| Crystal | Symmetry | Case | Theory | Remark | Result |
|---|---|---|---|---|---|
| amorphous In2O3 (a-In2O3) | - | O atom (bonded to 4 In; 3.77 Å from the defect) at an O vacancy holding two H (charge +2; as one H on metal and a hydroxyl; the missing O was bonded to 4 In; nearest metals In at 1.9 Å, In at 2.2 Å, In at 2.3 Å, In at 2.5 Å and In at 3.7 Å) | HSE06 on r2SCAN geometries | such values missed their lab check; a learned potential made the glass | ¹⁷O C_Q -3.14 MHz |
| ZnEt2 adsorbed on bare Al(111) | - | coverage 0.91 per nm², reacted: split into ZnC2H5 (on Al) and C2H5 (on Al), 1 Zn-C bond opened | rev-vdW-DF2 | the same calculation in r2SCAN+rVV10 missed its lab check; other products may be lower | reactive adsorption energy E_ads vs. gas-phase adsorbate (more negative = stronger binding) -1.11 eV |
| Σ67 (337)[1-10] symmetric tilt grain boundary in rock-salt ZrN | - | - | r²SCAN | a lower structure may exist; may depend on the cell's size | distance from the center of the largest interstitial hole to the nearest nucleus 2.17 angstrom |
| MoHCp adsorbed on Mo(110) | - | - | rev-vdW-DF2 | this method missed its lab check | reaction energy of formation from solid molybdenum, gaseous CH4 and gaseous H2 3.90 eV |
| (100)-oriented 180° domain boundary in polar orthorhombic HfO2, space group Pca2_1 | - | tetragonal pattern retained, polar layers in registry, -3% biaxial strain perpendicular to the polar axis | GGA-PBEsol | not checked against measurements | domain wall energy density 303.6 mJ/m²; DW motion barrier for a uniform one-step displacement of the whole wall, O confined to its cation tetrahedron 78.3 mJ/m²; change in polarization across the wall, with oxygen staying in its cation tetrahedron 127.2 μC/cm2 |
| CH3CHNCH3(a) → CH3CNCH3(a) + H(a) on NiAl(110)-Al/Ni | - | - | r2SCAN+rVV10//rev-vdW-DF2 | the same calculation in rev-vdW-DF2 missed its lab check | forward activation barrier from the adsorbed reactant 0.28 eV; TS energy vs. gas-phase reactant -0.81 eV |
| amorphous InGaZnO4 of low density (5.24 g/cm³) | - | O atom (bonded to 3 In; to 4 In without the defect; 3.60 Å from the defect) at an O vacancy (charge 0; the missing O was bonded to 3 In and 1 Zn; nearest metals In at 1.5 Å, In at 2.0 Å, Zn at 2.8 Å, In at 2.8 Å and In at 3.3 Å) | HSE06 on r2SCAN geometries | such values missed their lab check; a learned potential made the glass; the sign means little, as η is near 1 | ¹⁷O C_Q -3.04 MHz |
| amorphous SiO2 with 4.1 OH per nm² | - | band of the rock of CH3 bonded to Si (mixed with the antisymmetric Si-C stretch of CH3 bonded to Si; motion of the slab's own bonds; the 3rd highest in wavenumber of 3 such; 3 modes per cell) at the reacting site after the step O-H* + SiMe3Cl → O-SiMe3* + HCl, 1.5 nm² cell | r2SCAN+rVV10 | one small patch, and a learned potential made the glass; the product may have lower forms; less sure, as it couples to atoms that were held | contrib. of named motion to band 46 % |
| missing oxygen atom in amorphous Ga-Zn oxide with an Ga-to-Zn atomic ratio of 1:2 | - | - | HSE | a learned potential made the glass; not checked against measurements | σ_sites of the minimum single-hop vacancy hopping barrier, q = +2 0.32 eV |
| the gas-phase reaction AlH(CH3)2 → AlH(CH3) + CH3 | - | - | a collision-limit estimate on ωB97M-V//PBE0-D3(BJ) with Lindemann falloff | not checked against measurements | upper-limit log10 k (k in s⁻¹) at 300 °C with 100 Pa of N2 as bath gas -14.5 |
| aqueous half-reaction [MoO(OH)2(H2O)3]⁺ + e⁻ ⇌ [Mo(OH)4(H2O)2] | - | - | ωB97M-V/C-PCM//B3LYP-D4 with no outer waters and a literature proton hydration energy | the same calculation in ωB97M-V/SMD missed its lab check | standard reduction potential vs. SHE -0.05 V |
| gallium monophosphide (GaP) | #186 | γ-line for a rigid shift of 1/3[2-1-10] on the (0001) plane, shuffle set | PBEsol on r2SCAN geometries | not checked against measurements | unstable stacking fault energy γ_usf with relaxation only normal to the slip plane 1423 mJ/m² |
| (000-1) surface of 4H-SiC with H adsorbed on the remaining sites | - | reaction H(g) + CH3* → CH4(g) (abstraction by a radical) at a surface C atom, with H bound to one C next to the site, in a cell of 0.98 nm² | r2SCAN+rVV10 | charges from the smooth valence density | Bader charge on the reacting H atom in the transition state -0.06 e |
| two-atom system of uncharged Mg and K in free space | - | lowest electronic state found, relative to the separated-atom limit | scalar-relativistic CCSD(T) | not checked against measurements | interatomic potential at 1.5 Å 13.30 eV; interatomic potential at 1.6 Å 9.949 eV; interatomic potential at 1.8 Å 6.018 eV; interatomic potential at 2 Å 3.938 eV; interatomic potential at 2.2 Å 2.653 eV; interatomic potential at 2.4 Å 1.725 eV |
| an isolated pair of neutral P and Rh atoms | - | lowest electronic state found, classical scattering by the repulsive part of the potential, by centre-of-mass energy | scalar-relativistic CCSD(T) | not checked against measurements | momentum-transfer cross section at 100 eV 3.60 Å²; momentum-transfer cross section at 300 eV 2.29 Å²; momentum-transfer cross section at 1000 eV 1.18 Å²; momentum-transfer cross section at 3000 eV 0.568 Å² |
| amorphous SiBCN with 8% H (modelled as Si28B24N54C8H10) | - | reaction Si-N + H2O → Si-OH + H-N of one molecule with one Si-N bond, at one 1.84 Å bond picked for a low transition state, with the attacked Si bonded to 4 N, and the leaving N to 3 Si at angles of 108° and 129° to the bond | rev-vdW-DF2 on r2SCAN+rVV10 geometries | not checked against measurements; the glass is a bond-switching model; this glass's gap and easiest reactions may be those of defects | encounter complex energy relative to the infinitely separated molecule and glass -0.84 eV |